First-principles data

A P atom (bonded to 3 H, and to Ir of the surface) of intact adsorbed PH3 on bare Ir(111) surface (adsorption density 0.98 nm⁻²) was studied in RPBE ΔSCF on r2SCAN+rVV10 geometries (remark: its lab check passed, but had no case like this; at best metastable, as a reacted form is lower), where its E$_B$(P 2p3/2) (E$_F$ = 0, calibrated to one experimental line) equals 130.84 eV.
A P atom (in F4P; bonded to 4 F, and to O of the surface) of reacted PF5 (split into F4HOP (with OH from the slab, with no bond to the surface) and F (on Al)) on hydroxyl-terminated α-Al$_2$O$_3$(0001) at a bridging OH coverage of 15.3 nm⁻² (adsorption density 0.73 nm⁻²) was studied in HSE06 ΔSCF on r2SCAN+rVV10 geometries (remark: its lab check passed, but had no case like this; other products may be lower), where its E$_B$(P 2p3/2) (adsorbate-free surface E$_{vac}$ = 0, calibrated to one experimental line) equals 141.44 eV.